Within r2SCAN+rVV10, one N$_2$ molecule on a defect-free, unsupported hexagonal SiO$_2$ bilayer membrane (transition-state structure for through-plane transport) is found to have a pore dilation (average lateral displacement of the closest sheet atoms away from the guest species) of 0.04 Å, a largest sheet-atom displacement of 0.08 Å, a distortion energy of the sheet of 0.08 eV and a magnetic moment from the integrated net spin density of 0.00 Bohr magnetons.

Within r2SCAN+rVV10, one H2 molecule on free-standing monolayer h-BN with a six-atom hole (one ring) whose 6 rim atoms each carry one H (at the transition state for passing through) is found to have a pore dilation (average lateral displacement of the closest sheet atoms away from the guest species) of 0.07 Å, a largest sheet-atom displacement of 1.16 Å, a distortion energy of the sheet of 0.25 eV and a magnetic moment from the integrated net spin density of 0.00 Bohr magnetons.